compound, symmetry, theory, remark, E_form [eV per atom], experiment
WNb3O8, R3m, rVV10, -, -2.28, -
AlCu2PdPt2Ti3, Amm2, LDA, doubtful: it includes the strain energy of another functional's geometry, -0.64, -
PtCs2Cl2Br2, Pmm2, r²SCAN, -, -1.54, -
Th2NSbO, P3m1, HSE06, doubtful: it includes the strain energy of another functional's geometry, -2.22, -
W4NiGaC2, P-6m2, HSE06, -, 0.18, -
PdZrSi, P-62m, r²SCAN+rVV10, -, -1.01, -
MgCd2Zn3Te6, Pmm2, PBEsol, -, -0.45, -
CaSe2, C2/c, HSE06, -, -1.37, -
Cd8SSe7, P3m1, PBEsol, -, -0.57, -
Bi6La3Sb2As, C2/m, SOGGA11, doubtful: the cell isn't fully relaxed, -0.67, -
SnPbIn2KRb, Imm2, MACE-MPA-0 (machine-learned potential), -, -0.21, -
ZnCd2Mg2Te5, I-4m2, PET-MAD-S 1.6 (machine-learned potential), -, -0.78, -
AlPt4Ti, Cmmm, HSE06, -, -0.97, -
TiHf2Al, P4/mmm, r²SCAN, -, -0.17, -
NiBa3O4, I4/mmm, HSE06, -, -2.17, -
TiRb2Br6, I4/m, r²SCAN, -, -1.83, "TiRb2Br6 (Fm-3m): formation enthalpy = -1517 kJ/mol, or -1.747 eV/atom"
VNb5C6, P-3m1, r²SCAN, -, -0.65, -
Ga3In3P4Sb2, P3m1, N12, -, -0.14, -
Rh6MoTa, P-6m2, HSE06, doubtful: it includes the strain energy of another functional's geometry, -0.54, -
RbAg2PS4, I-42m, SOGGA, -, -0.46, -
CuBiO2, P63/mmc, MS2, doubtful: it includes the strain energy of another functional's geometry, -0.74, -
GaTi3, Pm-3n, HSE06, -, -0.29, -
NiNa2O2, R-3m, r²SCAN+rVV10, doubtful: it includes the strain energy of another functional's geometry, -1.16, -
Li4RbCsAs2, Pmm2, rVV10+SOC, -, -0.62, -
Be2Zn3S3Se2, R3m, PBEsol, -, -0.80, -
VWS2Se2, P3m1, mBEEF, doubtful: it includes the strain energy of another functional's geometry, -0.71, -
Co2MoTa, Cmmm, HSE06, doubtful: it includes the strain energy of another functional's geometry, 0.35, -
VRuHfN3, Imm2, HSE06, "doubtful: a missing or small moment may come from starting with too little spin, or none", -0.74, -
BaCaAs2, P-6m2, HSE06, doubtful: it includes the strain energy of another functional's geometry, -1.23, -
Sr2OBr2, Ibam, PBEsol, -, -2.54, -
AlGeSb, P-3m1, r²SCAN+SOC, -, -0.03, -
Al2PdCuTi2, C2/m, r²SCAN, -, -0.53, -